Calculated properties

Calculations on the reaction CN* → C* + N* on Ru/Si-terminated CsCl-type RuSi(110) precovered with 14.4 Si per nm² (0.97 nm² of surface per periodic cell) with harmonic transition-state theory on optB88-vdW//rev-vdW-DF2 (remark: the same calculation in rev-vdW-DF2 missed its lab check on clean surfaces' barriers; the surface itself rearranges; an adsorbed state may be short-lived; only an estimate, as no saddle converged) yield a log10(kf/s⁻¹) at 200 °C of -3.5, a log10(kf/s⁻¹) at 300 °C of -0.9 and a log10(kf/s⁻¹) at 400 °C of 0.8.
With HSE06-D3(BJ)//r2SCAN+rVV10, we obtain for the etch step (*Si)Ge(OH)3 + H2O(g) → *SiH + Ge(OH)4(g) (H2O breaking the last Ge-Si back bond; once the site has reacted with 2 H2O) on Si0.5Ge0.5(100)(2×1) with two H per dimer (one on each atom) (surface Ge with pre-reaction bonds to O of 1.78, 1.79 and 1.80 Å and to Si of 2.39 Å, of which the 2.39 Å one breaks, lateral cell area 1.22 nm²) (remark: not checked against measurements; may include the relief of strain in an etched pit; one random arrangement of the alloy) an energy of reaction for infinitely separated reactants and products of 0.17 eV, a ΔE_rxn from isolated reactants to adsorbed products (before desorption) of -0.37 eV and a desorption energy E_des of the volatile product of 0.55 eV.
Calculations on the reaction RuF3* → RuF2* + F* on Al/Ru-terminated RuAl(110) with rev-vdW-DF2 (remark: this method missed its lab check; further bonds break past the saddle) yield an activation energy from the adsorbed reactant of 0.59 eV.
With DD-PBE0 on HSE06 geometries, we obtain for the complex formed by a vanadium-on-Si substitution and a Be-on-Si substitution in 4H-silicon carbide (4H polytype, charge -2, spin 1/2, on the hexagonal site of Si and the quasi-cubic site of Si, about Cs symmetry, nucleus: V with 4 C at 1.85 to 2.09 Å, part of the defect and with the most spin) (remark: transition-metal guests' couplings missed their lab check; the orbital term is left out, and may be large) an isotropic hyperfine constant a_iso of vanadium-51 of -81.6 MHz and a ⁵¹V anisotropic hyperfine coupling constant b (A∥ = A_iso + 2b) of -90.1 MHz.
With G0W0@ωB97X-D3(BJ)//ωB97X-D3(BJ), we obtain for gaseous IrF6 (name: iridium hexafluoride) (remark: not checked against measurements) a binding energy of the occupied level numbered 1 from the HOMO, degenerate sets counted once of 13.8 eV, a binding energy of the occupied level numbered 2 from the HOMO, degenerate sets counted once of 15.0 eV, a binding energy of the occupied level numbered 3 from the HOMO, degenerate sets counted once of 15.8 eV, a binding energy of the occupied level numbered 4 from the HOMO, degenerate sets counted once of 16.5 eV, a binding energy of the occupied level numbered 5 from the HOMO, degenerate sets counted once of 17.1 eV and a binding energy of the occupied level numbered 6 from the HOMO, degenerate sets counted once of 17.5 eV.
With DFT-HSE06, we obtain for Au on Ge's site in rutile GeO2 [P42/mnm] (charge 0, spin 1/2, about C2h symmetry, nucleus: O with 3 Ge at 1.88 to 1.90 Å, 4.34 Å from the atom with the most spin, mean of 2 alike) a local p-channel spin population (PAW-sphere projection) of 0.004 electrons.
Calculations on the complex formed by an interstitial H atom and a N-on-O substitution in ferroelectric orthorhombic hafnium oxide (charge +2, at a 3-fold site of O, C1 symmetry, atom: the defect's H, with 1 N as neighbours) with DFT-r2SCAN yield a H···A distance (A = nearest acceptor faced by N–H, here O) of 2.2 angstrom, a R(N···O) to the nearest acceptor faced by the N–H group of 3.1 angstrom and a donor–hydrogen–acceptor angle for N–H and the nearest acceptor it faces (O) of 147 °.
With r2SCAN with semicore states, we obtain for an O atom (bonded to 2 In and 1 Ga at 1.92 to 2.13 Å) in amorphous In-Ga-Zn oxide (In:Ga:Zn = 10:1:1) (defect-free, quenched sample 6) (remark: such values missed their lab check; a learned potential made the glass; the sign means little, as η is near 1) a ¹⁷O quadrupole coupling constant (C_Q) of 4.33 MHz.